Calculated properties

According to r2SCAN meta-GGA, Sm3GaC in Pnma has a ΔEf of -0.5 eV per atom.

According to r2SCAN meta-GGA, a (101) slab of Zr3Bi in I-4 has a surface formation energy of 1.3 J/m2.

According to r2SCAN meta-GGA, La2Y3Pt4 in P21/c has a volumetric mass density of 9.95 g cm⁻³, a decomposition energy ΔEd (compound minus competing phases) of -8 meV per atom, a cohesion energy of 5.98 eV per atom and a density of states at the Fermi level of 0.77 per eV per atom.

At the r2SCAN meta-GGA level, YZrGa3 in Cmcm shows a volumetric mass density of 6.43 g cm⁻³, a decomposition energy ΔEd (compound minus competing phases) of 28 meV per atom, a cohesion energy of 4.39 eV per atom and a density of states at the Fermi level of 0.39 per eV per atom.

At the r2SCAN+rVV10 level, Ag16Sn7WTe8S16 in Fmm2 shows a net magnetization of 0.0 μ_B/atom.

At the DFT (PBEsol) level, YRhO3 in Pnma shows a volumetric mass density of 7.13 g cm⁻³ and a decomposition energy ΔEd (compound minus competing phases) of -8 meV per atom.

According to r2SCAN meta-GGA, beta-Sr2SiO4 in P21/c (temperature: 1300, phases: crystal) has an AIMD crystal volume at 1300 K of 14.82 Å^3/atom.

At the r2SCAN meta-GGA level, Y6Bi17VO36 in P1 (NSP calculation) shows a ΔEf of -1.9 eV per atom.

At the r2SCAN+rVV10 level, Cd31Be8TaTe40 in P1 (remark: the magnetic order is undecided) shows a maximum local magnetic moment of 1.51 μ_B, a magnetisation μ0M of 0.01 T and an energy gain of the FM state over the most stable alternative spin configuration of 0.0 meV per magnetic atom.

According to r2SCAN meta-GGA, a (103) slab of Ru2VIn in P4/mmm has a surface formation energy of 2.1 J/m2.

According to r2SCAN meta-GGA, Hf4C3Sb in P63/mmc has a net magnetization of 0.0 μ_B/atom.

Experiment gives Ag (Fm-3m) a mean surface energy of 1.14 J/m². At the r2SCAN meta-GGA level, a (0001) slab of 4H-silver in P63/mmc shows a surface formation energy of 0.9 J/m2.

At the GW (G0W0@HSE06) level, Hg2CdSe3 in Cc (start: HSE06) shows a theoretical E_gap of 0.5 eV.

According to r2SCAN+rVV10, K2HgSnSe4 in I-42m has a net magnetization of 0.0 μ_B/atom.

According to r2SCAN meta-GGA, Ba24HoSc23O60 in Pm has a mean atomic volume of 16 Å^3/atom.

According to r2SCAN+rVV10, GeSiTe3 in P21/c has a theoretical E_gap of 1.1 eV.

At the r2SCAN+rVV10 level, CoGa3(NO2)4(NO3)16 in C2 shows a net magnetization of 0.0 μ_B/atom.

According to r2SCAN meta-GGA, a neutral O vacancy in NaNdPdO3 in C2/m (remark: 4f moments left out) has a vacancy-induced Δμ_tot of 0.00 μ_B.

Measurements on MoO3 (Pnma) find a static permittivity of 35 (298 K). According to r2SCAN+D4, molybdite (molybdenum trioxide) has a low-frequency dielectric constant of 15.

According to r2SCAN meta-GGA, Sc31MoAg32 in Im-3m has a volumetric mass density of 6.48 g cm⁻³, a decomposition energy ΔEd (compound minus competing phases) of 31 meV per atom, a cohesion energy of 3.71 eV per atom and a density of states at the Fermi level of 0.72 per eV per atom.

According to r2SCAN meta-GGA, Nb6PtCu in Pm-3 has a modulus of elasticity in shear of 83 GPa and a Young's modulus of elasticity of 218 GPa.

According to r2SCAN meta-GGA, Ga2TeS2 in I41md has a mean atomic volume of 26 Å^3/atom.

According to HSE06 hybrid DFT, Li2SrI4 in C2/m has a theoretical smallest direct gap of 5.08 eV.

According to the study of adsorption in HSE06+D4 (starting from r2SCAN+rVV10's structures), a (001) slab of copper(II) thiocyanate (Cu(SCN)2) in P-1 has a ΔE_ads(CO) at the HSE06-D4 level of -0.13 eV.